Simulation summary

Crystal, Symmetry, System, Functional, Remark, Isotropic ⁷⁵As hyperfine coupling a [MHz], Axial ⁷⁵As hyperfine coupling b (A∥ = a + 2b) [MHz]
zinc-blende GaAs, "F-43m, cubic", "complex of a gallium-on-arsenic antisite defect and a gallium-on-arsenic antisite defect (Ga_As–Ga_As), charge 0, spin 1, about Cs symmetry, nucleus: As with 4 Ga at 2.44 to 2.46 Å, 4.11 Å from the atom with the most spin, mean of 2 alike", r²SCAN on HSE06 geometries, the ground state is unsure; the isotropic part lacks core polarization; in a test radical the isotropic part was over 25% off the all-electron value, 18.9, 7.40